Calculated properties

Calculations on In substituting for Zn in hexagonal Zn2Sr2Sb2O (P63/mmc) (1 in 12) with r2SCAN meta-GGA yield an a of 4.494 Å, a c-axis lattice parameter of 19.61 Å, a ⟨dNN⟩ at the dopant site of 2.180 Å and a relative change in mean atomic volume of 1.271 %. With rev-vdW-DF2, we obtain for ZnIn2S4 (Cm) an a of 6.751 Å, a unit-cell parameter b of 3.898 Å, a c-axis lattice parameter of 12.51 Å, a ρ of 4.342 g/cm^3, an average nearest-neighbour interatomic distance of 2.459 Å and an average bond length from S to its 3 closest atoms of 2.508 Å. Experimentally, ZnIn2S4 (layered hexagonal) has a density of 4.38 g/cm³.